Formula & System & Method & Remark & Result \\
\hline
a free-standing (11-20) film of 11 cation layers cut from wurtzite (P63mc) GaN & bare & r²SCAN+rVV10 & not checked against measurements & relative polar displacement (film center/bulk, along P$_{bulk}$) 100 %; magnitude of the in-plane relative cation–anion displacement in the middle of the slab 0.641 Å; magnitude of the out-of-plane cation–anion polar displacement at the film center 0.000 Å \\
initially bare NiAl(110), after adsorbing 13.0 O per nm² & reaction H2O(g) → O(surface) + H2(g), 0.92 nm² cell & RPBE//r²SCAN+rVV10 & r2SCAN+rVV10 missed its lab check; a rebuilt layer, which a real surface needn't reach; r2SCAN+rVV10's magnetism here may be an artefact & average ΔE of reaction over the coverage range from zero to the present coverage -1.04 eV \\
In-Ga-Zn oxide (amorphous, 3:1:2 metal atomic ratio) & Ga atom (bonded to 4 O; 2.94 Å from the defect) at an O vacancy (charge 0; the missing O was bonded to 2 In and 1 Ga; nearest metals In at 1.5 Å, In at 1.6 Å, Ga at 2.9 Å, Ga at 3.1 Å and In at 3.4 Å) & HSE06 on r²SCAN geometries & such values missed their lab check; a learned potential made the glass; it may ionize in a larger cell; includes a lasting rearrangement of the glass & ⁷¹Ga quadrupole coupling constant (C_Q) 16.8 MHz \\
am-InGaZnO$_{4}$ & O atom (bonded to 1 In, 1 Ga and 1 Zn; 3.22 Å from the defect) at an O vacancy holding one H (charge -1; as H on metal; the missing O was bonded to 3 In; nearest metals In at 1.9 Å, In at 2.0 Å, In at 2.2 Å, Zn at 3.0 Å and In at 3.1 Å) & LAK on r²SCAN geometries & such values missed their lab check; a learned potential made the glass; it may ionize in a larger cell; metals trap two of the electrons, and in HSE06 such forms are almost never as stable as charge +1 & ¹⁷O quadrupolar coupling constant C_Q 4.08 MHz \\
wurtzite AlN & H-Ti pair (H$_{\mathrm{i}}$–Ti$_{\mathrm{Al}}$), charge 0, Cs symmetry, local vibrational mode: the highest of 3, mainly a stretch of Ti-H & r²SCAN & - & fraction of the mode's kinetic energy localized on the defect's H atom 0.98; angle between the c axis and the displacement of the defect H atom 74 ° \\
H-transfer step from adsorbed CH$_{2}$C(C)CH to the Ru(10-15) surface, CH$_{2}$C(C)CH* → CH$_{2}$C(C)C* + H* & - & rev-vdW-DF2 & - & stretched C-H bond length in the TS geometry (bond breaking) 1.65 Å; ν$_{imag}$ of the transition state (magnitude, slab frozen) 807 cm^-1; net Bader charge of the adsorbate at the transition state -1.12 e; ZPE difference between transition state and initial state -0.16 eV \\
gas-phase dissociative electron attachment e⁻ + Sn(dmamp) → Sn + dmamp⁻ & dmamp: 1-dimethylamino-2-methyl-2-propoxo & B2GP-PLYP-D3(BJ)//ωB97X-D3(BJ) & not checked against measurements; an atom's spin-orbit lowering may be too small & thermochemical threshold E$_{th}$(0 K) 1.94 eV \\
the transition state of the gas-phase silylation WOF4 + Si2H6 → WO(SiH3)F3 + SiH3F & singlet path & ωB97X-D3(BJ) & - & imag. freq. (abs. value) 63 cm^-1; Hirshfeld group charge Q of the atoms originating from the first reactant -0.43 e \\